Computed values

| Compound | Symmetry | Case | Method | Remark | Width-normalized ballistic conductance [G₀/nm] | Ballistic conductance per unit cross-sectional area [×10¹⁵ S/m²] | Ballistic G/A as a fraction of the bulk value | Ratio of electrical conductivity to that of the bulk for a common constant relaxation time | Ballistic conductance relative to the clean film along the same crystal direction |
|---|---|---|---|---|---|---|---|---|---|
| nickel monoaluminide (NiAl) | No. 221 | unsupported (100) film with a thickness of 1.29 nm, made, 9 atomic layers, Al-terminated on both sides, ordered O adlayer of 6.1 atoms/nm² on the top surface, T = 300 K, transport along [010] | DFT (r2SCAN) | not checked against measurements | 13.3 | 0.802 | 0.812 | 0.631 | 0.866 |